Computed values

1. the gas-phase dissociative ionization e⁻ + GeCl2(NEt2) → GeCl(NEt2)⁺ + Cl + 2 e⁻: PBE0-D3(BJ)//ωB97X-D3(BJ) (remark: not checked against measurements) thermodynamic threshold (T = 0 K) 10.10 eV
2. the reaction NH* + O* → OH* + N* on Ru(10-11): rev-vdW-DF2 (remark: this method missed its lab check) activation barrier from reactants adsorbed at infinite separation 1.43 eV